Within GFN1-xTB (tight binding), a sheet of ZrS2 (+2.4% uniaxial strain in its plane, at right angles to a shortest lattice vector) is found to have a calculated E_g (direct) of 1.075 eV.

Within PBEsol, ordered In₀.₅Al₀.₅Sb in P3m1 (remark: without LO-TO splitting) is found to have a maximum zone-center phonon frequency (no LO-TO splitting) of 304 cm⁻¹.

Within MACE-MPA-0 (machine-learned potential), Cs₂AgBiCl₆ in P4/mmm is found to have a Hill-averaged shear modulus G_H of 6.66 GPa, an E_VRH of 17.57 GPa, a C11 of 53.85 GPa, a C12 of 9.27 GPa, a C13 of 6.48 GPa and a C33 of 16.56 GPa.

Within PET-OMat-S+D3(BJ) (machine-learned potential), HfSnS₄ in P3m1 (-1% equibiaxial strain in (0001)) is found to have an average volume per atom of 22 Å³/atom.